Simulation summary

TaS2, neutral sulfur-on-tantalum antisite (S_Ta) in a sheet, cell size N_atoms = 36 by DFT-PBEsol -> work function 5.90 eV
HfWC in P3m1, (11-20) facet, slab thickness = 6.2 Å by DFT-r2SCAN -> density of states within about 0.2 eV of the Fermi level 0.587 states/eV per atom
ordered Sn0.75Si0.25 in P-4m2 by DFT-PBEsol -> volume 30.7 Å³/atom
ordered W0.5Mo0.5S1.5Se0.5 in Pm, two-dimensional structure, number of layers: 2 by DFT-HSE06 (remark: doubtful) -> electron affinity 4.37 eV
Zr2TiN3 in Immm by PET-OMAD-S (machine-learned potential) -> transverse speed of sound in a polycrystal 4.386 km/s, elastic Debye temperature 653.0 K
ordered InP0.5Sb0.5 in P3m1 by DFT (LDA) -> formation energy -0.09 eV/atom
Na3AsSe4 in P-421c by revPBE -> formation energy -0.74 eV/atom
Mg3CdZn2O6 in P3m1, Ni substituting for Zn (site 1 of 2), 1 in 6 by RPBE (remark: doubtful: the moment doesn't fit the electron count, so bands are partly filled on this k-mesh) -> net spin moment of the cell 2.125 μB, largest spin moment on one atom 1.502 μB
HfSnO4 in I41/amd by DFT-PBEsol -> volume 12.8 Å³/atom
HfZr2N3 in I4/mmm by DFT-PBE -> density of states within about 0.4 eV of the Fermi level 0.324 states/eV per atom
ZrSiC2 in R3m, (11-20) facet, slab thickness = 9.9 Å by DFT-PBEsol -> mean distance to the nearest neighbour 1.934 Å, distance between the film's outermost nuclei 8.649 Å, shortest distance between two atoms 1.820 Å
Ni2GaAs in Pmc21, (010) facet, slab thickness = 11.6 Å by DFT-PBE (remark: doubtful) -> density of states within about 0.2 eV of the Fermi level 0.402 states/eV per atom
LaLuO3, (11-20) film, about 8 Å thick (on the ordered crystal's own axes) by DFT-PBE -> ionization potential 4.17 eV
Janus PtSSe, two-dimensional structure, number of layers: 3 by DFT-PBE (remark: doubtful) -> density of states within about 0.2 eV of the Fermi level 0.129 states/eV per atom
NaNO2 in Imm2, (100) facet, slab thickness = 8.9 Å by PET-OMat-S+D3(BJ) (machine-learned potential) -> surface energy 0.34 J/m2
Ca2NBr in R-3m, (11-20) facet, slab thickness = 5.5 Å by PBE+D4 -> electron affinity 2.32 eV
Cd4H5F3 in P-43m by DFT-r2SCAN (remark: doubtful: the cell and its end members may not have kept one structure) -> energy of mixing from CdF2 and CdH2 in the Fm-3m structure -18.05 meV/atom
NaBiSSe in R3m, Zn substituting for Na, 1 in 7 by DFT-PBEsol (remark: doubtful: the moment doesn't fit the electron count, so bands are partly filled on this k-mesh) -> net spin moment of the cell 0.768 μB, largest spin moment on one atom 0.102 μB
ordered Sn0.5Ge0.5O2 in P-421m, (100) facet, slab thickness = 4.7 Å by PBE0@PBE -> ionization potential 9.67 eV
TiNbC2 in P4/mmm by vdW-DF2 -> density of states within about 0.4 eV of the Fermi level 0.309 states/eV per atom
WAl12 in Im-3, germanium atom occupying an aluminum lattice site (Ge_Al), site fraction 1/24 by DFT-PBEsol -> density of states within about 0.4 eV of the Fermi level 0.309 states/eV per atom
Sb2Se3 in Pnma, two-dimensional structure, 1L nanosheet by PET-OMat-S+D3(BJ) (machine-learned potential) -> cleavage energy 0.53 J/m2
In2NAs in R3m by DFT-PBEsol -> volume 21.3 Å³/atom
willemite-II Si3N4 in I-43d, neutral silicon vacancy (V_Si), cell size N_atoms = 28 by DFT-r2SCAN (remark: doubtful) -> largest spin moment on one atom 0.519 μB
CoAl3 in Pm-3m, nickel atom occupying a cobalt lattice site (Ni_Co), with 25% nickel by DFT-PBE -> density of states within about 0.4 eV of the Fermi level 0.419 states/eV per atom
SrAs2O6 in P-31m, (11-20) facet, slab thickness = 9.8 Å by DFT-PBEsol -> theoretical band gap 2.70 eV
ordered In0.5GaAl0.5O3 in R3, neutral interstitial lithium atom (Li_i), cell size N_atoms = 40 by DFT-PBE -> theoretical widest gap near the Fermi level 2.449 eV, theoretical gap between filled and empty levels 0.000 eV
HfTaSi2 in R-3m by DFT-PBEsol (remark: without LO-TO splitting) -> highest zone-center phonon 378 cm-1
ilmenite-type MnSnO3 in R-3, neutral O interstitial, 40-atom cell by DFT-PBE (remark: doubtful: the k-mesh, or the interpolation on it, may be too coarse) -> net spin moment of the cell 0.074 μB
Fe3CoNi2 in C2/m by DFT-PBE -> density of states within about 0.2 eV of the Fermi level 0.880 states/eV per atom, spin polarisation near the Fermi level -59.88 %, largest spin moment on one atom 2.631 μB
NiPt, (100) thin film, thickness ≈ 9 Å, indexed as {111} in the underlying cubic cell by DFT-PBE -> density of states within about 0.2 eV of the Fermi level 1.611 states/eV per atom, spin polarisation near the Fermi level -64.19 %, largest spin moment on one atom 0.864 μB
Be3La2As3P in Amm2 by DFT-PBEsol (remark: doubtful: it includes the strain energy of another functional's geometry) -> formation energy -0.51 eV/atom